{"formula": "Mo3Ti", "sg": "Immm, No. 71", "xc": "r²SCAN", "stiffness matrix element C44 [GPa]": 127, "stiffness matrix element C55 [GPa]": 64.9, "stiffness matrix element C66 [GPa]": 69.6}